DFT results

Compound	System	experiment	Functional	Calculated electronic band gap [eV]
zincblende gallium(III) phosphide(110) surface	3.9 Å film	bulk GaP (zincblende, F-43m): band gap = 2.2 eV (300 K)	HSE06@PBE	2.56